Computed values

SiO2 (amorphous, Si:OH = 6:1, model formula Si36O75H6), one Kr atom, at one cell's lowest site, centred 3.16 Å from the nearest atom of the undisturbed glass, closest contact Kr to O 3.23 Å | rev-vdW-DF2 on r2SCAN+rVV10 geometries (remark: not checked against measurements; the glass is a bond-switching model) | solution energy (from the free gas, negative if bound) -0.14 eV
MoSi2 (space group I4/mmm), Ru on Mo's site, rich limits set by the pure elements or spontaneous vacancies, ignoring other compounds | optB86b-vdW on r2SCAN geometries (remark: not checked against measurements; may not be converged with the cell's size) | solution energy (Mo-rich, Ru from bulk Ru) 0.56 eV | solution energy (Si-rich, Ru from bulk Ru) -0.81 eV
SiO2 (amorphous, densified), one CO2 molecule, at one cell's lowest site, centred 2.48 Å from the nearest atom of the undisturbed glass, closest contact C to O 2.58 Å | rev-vdW-DF2 on r2SCAN+rVV10 geometries (remark: not checked against measurements; the glass is a bond-switching model) | solution energy (from the free gas, negative if bound) 0.14 eV
extra K atom in porous organosilicate glass (SiCOH) with two methyl groups to three Si, charge 0, mean over cells' lowest sites | r2SCAN+rVV10 on r2SCAN geometries (remark: not checked against measurements; the glass is a bond-switching model; charge or spin leaves the guest in some cells) | solution energy (against bulk K) 0.27 eV | solution energy (against a free K atom) -0.65 eV
Si32P4O74 model of phosphosilicate glass with one phosphorus atom per eight silicon atoms, one CO2 molecule, at one cell's lowest site, centred 2.86 Å from the nearest atom of the undisturbed glass, closest contact C to O 2.83 Å | rev-vdW-DF2 on r2SCAN+rVV10 geometries (remark: not checked against measurements; the glass is a bond-switching model) | solution energy (from the free gas, negative if bound) -0.36 eV
Al3Sc (space group Pm-3m), C trapped at a vacancy of Al, C next to 3 Al and 2 Sc, including the vacancy's formation, C taken from diamond, removed Al referred to the pure element | PBEsol on rescaled r2SCAN geometries (remark: not checked against measurements) | solution energy (without zero-point energy) 2.59 eV
WSi2 (space group I4/mmm), Al on W's site, rich limits set by the pure elements or spontaneous vacancies, ignoring other compounds | optB86b-vdW on r2SCAN geometries (remark: not checked against measurements; may not be converged with the cell's size) | solution energy (W-rich, Al from bulk Al) 3.14 eV | solution energy (Si-rich, Al from bulk Al) 2.22 eV
tantalum interstitial in amorphous Cu50Ta50, relaxed from the largest voids, mean over sites | PBEsol on r2SCAN geometries (remark: not checked against measurements; a learned potential made the glass) | solution energy (against bulk Ta) 0.89 eV